DFT results

Task: estimate the PET-MAD-S 1.6 (machine-learned potential) result for RbIn2TlSe4 (space group P-6m2) (remark: without LO-TO splitting).
Answer: top zone-centre optical mode 212 cm^-1

Task: estimate the Stillinger-Weber (force field) result for ordered Hg0.5Zn0.5S0.5Te0.5 (space group I212121).
Answer: G_Hill 23.98 GPa, polycrystalline Young's modulus (Hill) 64.11 GPa, VRH Poisson's ratio 0.337, longitudinal sound speed in the polycrystalline material 3.817 km s⁻¹, transverse wave speed c_T in a polycrystalline solid 1.895 km s⁻¹ and elastic Debye temperature θ_D 212.5 K

Task: estimate the r²SCAN result for ordered In0.375Ga0.625P0.25As0.75 (space group R3m) ((0001) biaxial strain, ε_∥ = +1.6%, ε_⊥ = 0) (remark: without LO-TO splitting).
Answer: top zone-centre optical mode 355 cm^-1

Q: What does GGA-PBEsol give for CdNi2Ga (space group P4/mmm)?
A: The direction-averaged resistivity scaling figure of merit (ρ_0λ) is 8.069 10⁻¹⁶ Ω m², the ab-plane ρ × λ is 7.668 10⁻¹⁶ Ω m², the ρλ product along [001] is 9.012 10⁻¹⁶ Ω m², the VRH Poisson's ratio is 0.348, the longitudinal sound speed in the polycrystalline material is 4.779 km s⁻¹ and the transverse wave speed c_T in a polycrystalline solid is 2.309 km s⁻¹.

Q: What does PET-OMAD-S (machine-learned potential) give for MgCd2S3 (space group I-4m2)?
A: The V/N is 24 Å³/atom.

In experiments on Pb0.8Sn0.2Te (alloy, Fm-3m), the band gap is 0.21 eV (300 K, p-type, near-surface region, from extrapolation of capacitance curve, electrolyte capacitance-voltage).
Task: estimate the r2SCAN0+SOC result for Pb4SnTe5 (space group Immm).
Answer: theoretical bandgap energy 0.6 eV

Q: What does GGA-PBEsol give for AgAl2AsSe2 (space group I-4m2)?
A: The V/N is 24 Å³/atom.

Task: estimate the r2SCAN+rVV10 result for Ta2MoCN2 (space group Ama2).
Answer: density of states within about 0.4 eV of the Fermi energy 0.195 states/eV per atom

Q: What does r2SCAN+D3(BJ) give for normal spinel CuGa2O4?
A: The V/N is 10 Å³/atom.

Q: What does r²SCAN give for NaZr2PTe2 (space group R-3m) (at the lattice parameters of NaZr2AsTe2)?
A: The theoretical bandgap energy is 0.0 eV.

Q: What does GGA-PBEsol give for ordered AuGaTe1.5Se0.5 (space group C2) ((001) biaxial strain, ε_∥ = -3.6%, ε_⊥ = 0) (remark: without LO-TO splitting)?
A: The top zone-centre optical mode is 248 cm^-1.

Task: estimate the HSE result for ordered MgSe0.75Te0.25 (space group Cm) (under uniaxial strain of +0.5% in the [010] direction).
Answer: theoretical min. direct gap 2.951 eV

Task: estimate the r²SCAN result for ZnInGaHfN4 (space group Pm).
Answer: V/N 13 Å³/atom

Q: What does r²SCAN give for KCsLiVTe4 (space group I-4)?
A: The formation energy per atom is -0.8 eV per atom.

Task: estimate the HSE result for AgY2AsTe2 (space group I-4m2).
Answer: effective mass of electrons 1.06 m_0

Task: estimate the HSE result for BaPb2F6 (space group Immm) (at 2.5 GPa).
Answer: theoretical bandgap energy 5.8 eV

Q: What does PET-OMAD-S+D3(BJ) (machine-learned potential) give for MgLiVO4 (space group Cmcm) (at 2.5 GPa) (remark: without LO-TO splitting)?
A: The top zone-centre optical mode is 919 cm^-1.

Task: estimate the PBEsol+DMFT result for Fe2Co3Mn (space group P4mm).
Answer: long-time d-shell moment in the paramagnet (maximum over sites) 2.958 Bohr magnetons and largest instantaneous d-electron local moment 3.297 Bohr magnetons

When Al2O3 (phase not stated) at ambient pressure is measured, the band gap is 8.8 eV (direct).
Q: What does HSE give for Al2O3 (space group P63/mmc) (at 4 GPa)?
A: The theoretical bandgap energy is 6.4 eV.

Q: What does rev-vdW-DF2 give for SrSn2Te3 (space group P-3m1) (remark: doubtful: it includes the strain energy of another functional's geometry)?
A: The formation energy per atom is -0.8 eV per atom.

Task: estimate the WC result for MoCu2 (space group Fd-3m).
Answer: formation energy per atom 0.2 eV per atom

Q: What does r²SCAN give for Al4GeO8 (space group C2/m)?
A: The hole effective mass (harmonic mean over directions) is 4.436 m_0.

Q: What does HSEsol give for Al3NAs2 (space group I-4m2) (at 8 GPa)?
A: The theoretical min. direct gap is 1.164 eV.

Task: estimate the GGA-PBEsol result for ordered Cd0.5Hg0.5S (space group R3m).
Answer: V/N 25 Å³/atom